First-principles data

HfNb$_{2}$O$_{7}$ (P$\bar{1}$)
functional: r2SCAN+rVV10
calculated direct gap E$_{g}$^dir: 2.62 eV

Zr6MnRu3Al2O2 (P4mm)
functional: r²SCAN
calculated band gap E$_{g}$: 0.0 eV

HfTiSe3 (P21/m)
functional: r2SCAN+rVV10
net spin moment: 0.0 μB/atom

Pb3SnTe4 (P4/mmm)
functional: r2SCAN+rVV10
modulus of rigidity (G): 28 GPa
elastic modulus (E): 70 GPa